Simulation summary

| formula | symmetry | system | functional | result |
|---|---|---|---|---|
| Ba₅Bi₂P(100) surface | C2/c, no. 15 | top layer half a plane of Ba, then Ba and Bi | r2SCAN+rVV10 | out-of-plane displacement of outer barium atoms (positive away from the slab centre) 0.16 Å |
| BN | P63/mmc | Sn migration by the interstitial mechanism, hexagonal, charge +2 | HSE | 2D migration barrier in the (0 0 1) plane 0.38 eV |
| chalcopyrite Sb₂SiZn(101) surface | - | top layer half a plane of Sb, then Zn, Sb and Si | r2SCAN+rVV10 | specific surface energy 0.71 J m-2 |
| majindeite (Mg₂Mo₃O₈) | - | Vac_Mo, growth conditions giving the lowest defect formation energy | r2SCAN with HSE06 band edges | E_f(q = +2, E_F = E_VBM) 0.42 eV; E_f(q = +1, E_F = E_VBM) 1.13 eV; E_f(q = 0, E_F = E_VBM) 2.27 eV; E_f(q = -1, E_F = E_VBM) 3.99 eV; E_f(q = -2, E_F = E_VBM) 6.14 eV |